Calculated properties

| compound | symmetry | case | theory | calculated bandgap energy [eV] | measured |
|---|---|---|---|---|---|
| MgGeAs2 | I-42d | at 4.5 GPa | GLLB-SC | 2.00 | - |
| Mo6 Ta2 Ti1 Zr1 | Amm2, orthorhombic | -1.5% (001) biaxial strain, out-of-plane dimension fixed | r²SCAN+SOC | 0.00 | - |
| 4H-ZnS | - | uniaxial [0001] strain of +1% | r2SCAN meta-GGA | 2.70 | unstrained ZnS (4H, P63mc): band gap = 3.85 eV |
| Be1 Cd2 Hg1 S4 | R3m, rhombohedral | - | r²SCAN-L | 0.93 | - |
| N4 Ti3 | I4̄3d, cubic | with the lattice vectors of Zr₃N₄ | DFT (PBEsol) | 0.30 | unstrained N4 Ti3 (phase not stated): optical gap = 0.93 eV |
| Bi1 Sc3 Te6 | R3m, rhombohedral | - | HSE06 hybrid DFT | 0.77 | - |
| Zn2Pb2SeS3 | Pm | - | DD-r²SCANH | 2.72 | - |
| Co1 Pt1 Si4 | P4/mmm, tetragonal | 6 GPa | HSE06 hybrid DFT | 0.00 | - |
| Nb1 O7 Sn2 Ta1 | Cm, monoclinic | uniaxial [001] strain of +1% | DD-RSH-CAM | 3.06 | - |
| Br4 Li1 Na1 Sr1 | Cm, monoclinic | 2 GPa | DD-RSH-CAM | 7.30 | - |
| W3SiGe5 | C2 | +3.6% shear strain between [001] and [010] | HISS+SOC | 0.00 | - |
| In1 K1 O2 | P6₃/mmc, hexagonal | - | r2SCAN meta-GGA | 2.84 | - |